Simulation summary

| compound | space group | case | theory | result |
|---|---|---|---|---|
| Hf4BN2 | Cmcm | S_N, 1/12 substitution | HSE06 | N(E) within ~0.4 eV of E_F 0.260 states/eV per atom |
| Heusler FeCo2Ge | Fm-3m | Mg_Co, 6.25% Mg-doped | LDA | N(E) within ~0.4 eV of E_F 1.211 states/eV per atom; spin polarisation of the electronic states near the Fermi level -64.64 %; total spin moment per cell 38.34 Bohr magnetons; highest spin moment of any atom 2.588 Bohr magnetons |